DFT results

Formula	Case	Theory	Remark	Result
gas-phase reaction Al(N(CH3)2)2(EtCp) → Al(N(CH3)2)2 + EtCp	-	optB88-vdW//PBE0-D3(BJ)	not checked against measurements	reaction enthalpy at 298 K 282.8 kJ/mol
the gas-phase reaction CH3NCHC(CH2)OH → CH2NCHC(CH2)OH + H	-	CCSD(T)//PBE0-D3(BJ)	not checked against measurements	reaction enthalpy at 298 K 355.5 kJ/mol
the gas-phase reaction SiH3(NSi2H6) + H2O → SiH2(NSi2H6)(OH) + H2	NSi2H6: disilylamido	PBE0-D3(BJ)	-	reaction enthalpy at 298 K -87.4 kJ/mol; reaction entropy at 298 K and 1 bar -22 J/(mol K)
gas-phase reaction SiF3(NiPr2) → SiF3(NHiPr) + propene	-	ωB97M-V//PBE0-D3(BJ)	not checked against measurements	reaction enthalpy at 298 K 65.3 kJ/mol; Gibbs energy of reaction at 298 K and 1 bar 6 kJ/mol; Gibbs energy of reaction at 500 K and 1 bar -34 kJ/mol; Gibbs energy of reaction at 700 K and 1 bar -74 kJ/mol